Calculated properties

| formula | system | method | remark | result |
|---|---|---|---|---|
| Ga-Zn-O in the amorphous phase (Ga:Zn at. ratio 1:2) | Zn atom (bonded to 4 O; 2.83 Å from the defect) at interstitial H (charge -1; as a hydroxyl; nearest metals Ga at 2.4 Å, Ga at 2.6 Å, Zn at 2.6 Å, Zn at 2.8 Å and Zn at 3.0 Å) | LAK on r2SCAN geometries | such values missed their lab check; a learned potential made the glass; metals trap two of the electrons, and in HSE06 such forms are almost never as stable as charge +1 | QCC C_Q for Zn-67 -16.9 MHz |
| Ga-Zn-O in the amorphous phase (Ga:Zn at. ratio 1:1) | Zn atom (bonded to 4 O; 3.85 Å from the defect) at an O vacancy holding two H (charge +2; as one H on metal and a hydroxyl; the missing O was bonded to 2 Ga and 1 Zn; nearest metals Ga at 1.8 Å, Zn at 2.2 Å, Ga at 2.9 Å, Zn at 3.1 Å and Ga at 3.2 Å) | LAK on r2SCAN geometries | such values missed their lab check; a learned potential made the glass | QCC C_Q for Zn-67 -27.5 MHz |
| Ga-Zn-O in the amorphous phase (Ga:Zn at. ratio 1:5) | Zn atom (bonded to 4 O; to 5 O without the defect; 2.00 Å from the defect) at an O vacancy with one H 2.3 Å away (charge -1; as H on metal; the missing O was bonded to 1 Ga and 3 Zn; the metals nearest to the vacant site are Zn at 1.3 Å, Ga at 1.5 Å, Zn at 2.0 Å, Zn at 2.4 Å and Zn at 3.5 Å) | LAK on r2SCAN geometries | such values missed their lab check; a learned potential made the glass; metals trap two of the electrons, and in HSE06 such forms are almost never as stable as charge +1 | QCC C_Q for Zn-67 -36.3 MHz |
| In-Zn-O in the amorphous phase (In:Zn at. ratio 1:5) | Zn atom (with a share of the trapped electrons; neighbours O at 1.94, 1.98 and 1.99 Å; nearest metal In at 2.72 Å; 2.77 Å from the defect) at interstitial H (charge -1; as a hydroxyl; nearest metals Zn at 2.4 Å, Zn at 2.4 Å, Zn at 2.6 Å, Zn at 2.8 Å and In at 2.9 Å) | HSE06 on r2SCAN geometries | such values missed their lab check; a learned potential made the glass; it may ionize in a larger cell; metals trap two of the electrons, and in HSE06 such forms are almost never as stable as charge +1 | QCC C_Q for Zn-67 -12.5 MHz; quadrupolar asymmetry parameter η$_{Q}$ 0.69 |
| In-Zn-O in the amorphous phase (In:Zn at. ratio 1:2) | Zn atom (bonded to 4 O; 3.90 Å from the defect) at an O vacancy with two H 4.3 Å away (charge 0; as two H on metals; the missing O was bonded to 4 In; the metals nearest to the vacant site are In at 2.2 Å, In at 2.7 Å, In at 2.7 Å, In at 2.9 Å and Zn at 3.0 Å) | HSE06 on r2SCAN geometries | such values missed their lab check; a learned potential made the glass; includes a lasting rearrangement of the glass | QCC C_Q for Zn-67 12.3 MHz |